- orthorhombic Fr₃CsBr₄Cl₄ (Amm2): B3PW91 (remark: doubtful: it includes the strain energy of another functional's geometry) energy of mixing ΔE_mix (reference states: FrBrCl and CsBrCl, both in space group C2/m) -0.049 meV per atom